{"formula": "C3N", "sg": "Cmmm, No. 65", "case": "substitutional sulfur impurity at the nitrogen site, with 6.25% sulfur", "xc": "r2SCAN+D3(BJ)", "a-axis length [angstrom]": 4.252, "length of lattice vector b [angstrom]": 7.363, "c-axis lattice parameter [angstrom]": 6.371, "mean shortest interatomic distance from the doping site [angstrom]": 1.493, "relative variation of the volume per atom [%]": -0.461}
{"formula": "Co3Pd2Ni3", "sg": "P3m1", "case": "Ag substituting for Ni (site 3 of 3), 16.7% Ag", "xc": "GGA-PBEsol", "a-axis length [angstrom]": 2.594, "c-axis lattice parameter [angstrom]": 16.57, "average bond length at the dopant site (12 nearest neighbors) [angstrom]": 2.666, "relative variation of the volume per atom [%]": 3.462}